Crystal & Case & Theory & Remark & Result \\
\hline
gas-phase reaction ScCl3(OH2)⁻ → ScCl3⁻ + H2O & - & ωB97M-V//ωB97X-D3(BJ) & not checked against measurements & ΔE of dissociation at 0 K 0.40 eV \\
bare (110) face of molybdenum & reaction ZnEt2 → C4H9Zn* + H* (by C-H scission; ZnEt2 = diethylzinc) at a full inhibitor layer of aniline (bound by aniline → C6H6N* + ½ H2; 2.6 per nm²), 10 Pa gas pressure, 1.54 nm² cell & transition-state theory on rev-vdW-DF2//r2SCAN+rVV10 & not checked against measurements; its electronic state is in doubt; the inhibitors move aside, over an unknown barrier; with estimated vibrations & log10 k_fwd (k_fwd in s⁻¹, adsorbed reactant) at 250 °C -5.5 \\